DFT results

Calculations on Al3Rh3PtCo (P4mm) with MACE-MPA-0 (machine-learned potential) yield a shear modulus (Hill average) of 96.21 GPa, a Young's modulus (Hill average) of 249.3 GPa, an elastic constant C11 of 309.8 GPa, an elastic constant C12 of 135.3 GPa, an elastic constant C13 of 163.3 GPa and an elastic constant C33 of 284.1 GPa.